{"compound": "BaCa2Ag3O6", "space_group": "C2/m, #12", "system": "with the lattice vectors of BaSr2Ag3O6", "method": "HSE06 hybrid DFT", "calculated band gap [eV]": 0.00}
{"compound": "Lu2CCl2", "space_group": "R-3m", "method": "TASK", "remark": "doubtful", "hole mass (harmonic mean over directions) [m_e]": 1.082}
{"compound": "MgRuAl", "space_group": "Amm2, #38", "method": "PET-MAD-S 1.6 (machine-learned potential)", "remark": "without LO-TO splitting", "highest zone-center phonon frequency [cm⁻¹]": 423}
{"compound": "B6NP4As", "space_group": "P3m1, #156", "system": "P = 10 GPa", "method": "GFN1-xTB (tight binding)", "volume [Å³ per atom]": 10.6}
{"compound": "Sm2NiSnO6", "space_group": "P4/mmm", "method": "DFT (PBEsol)", "remark": "doubtful", "largest spin moment on one atom [μB]": 5.260}
{"compound": "Si2Te5", "space_group": "C2/m", "method": "PET-MAD-S 1.6 (machine-learned potential)", "remark": "without LO-TO splitting", "highest zone-center phonon frequency [cm⁻¹]": 341}
{"compound": "Ni2Cu", "space_group": "P-3m1, #164", "system": "+1.5% biaxial strain parallel to (0001)", "method": "LDA (VWN)", "density of states within about 0.2 eV of the Fermi level [states/eV per atom]": 1.414, "mean Fermi velocity [10⁵ m/s]": 2.364, "spin polarisation near the Fermi level [%]": -67.26, "largest spin moment on one atom [μB]": 0.450}
{"compound": "RhCu11", "space_group": "C2/m, #12", "method": "GFN1-xTB (tight binding)", "volume [Å³ per atom]": 13.8}